Simulation summary

F3Na (space group C2/m) / r²SCAN / computed band-gap energy 2.33 eV
RaMnBiSb (space group I4/mmm) / r²SCAN / theoretical density 7.50 g cm⁻³ / cohesive energy per atom 3.09 eV atom⁻¹ / DOS at EF 0.148 per eV per atom
Cs2H6InNa (space group Fm-3m), gap: G0W0, wavelength: 589, thickness: 500 / an independent-particle absorption spectrum (r2SCAN, shifted to G0W0's gap) / computed absorption onset relative to the band gap 1.73 eV / index of refraction at 589 nm 1.86 / 589 nm birefringence 0.000
Ni2RaSb2 (space group C2/m) / r2SCAN+rVV10 / formation energy -0.54 eV atom⁻¹
Ca2MnO6Te (space group R-3) / r2SCAN+U / formation energy -2.39 eV atom⁻¹
KNaAs2Te2O12 (space group P2) / r2SCAN+rVV10 / computed band-gap energy 3.68 eV
F6ReV (space group R3) / r2SCAN+U / total magnetic moment per atom 0.00 μ_B/atom
KLaS2 (potassium lanthanum sulfide) (space group R-3m) / GGA-PBE / computed direct gap Eg^dir 2.92 eV
AlF6Hg3O2 (space group R-3m) / r2SCAN+rVV10 / theoretical density 8.31 g cm⁻³ / energy above the lowest-energy combination of other phases 62 meV/atom / cohesive energy per atom 3.41 eV atom⁻¹
Al3O6Rh (space group R-3) / r2SCAN+rVV10 / total magnetic moment per atom 0.00 μ_B/atom
Cl6O7S4 (space group C2) / r2SCAN+D4 / computed band-gap energy 2.69 eV
BaLaMgRuO6 (space group R3) / r²SCAN / site magnetic moment (max.) 1.53 μ_B / saturation magnetization 0.00 T / ferromagnetic stabilization energy relative to the lowest competing magnetic order -32 meV per magnetic atom